Calculated properties

NdTa₃O₉ in P2₁/m, No. 11; r²SCAN; formation energy: -3.30 eV/atom
ZnInAlO₄ in Cmcm, No. 63; r2SCANh; formation energy: -2.27 eV/atom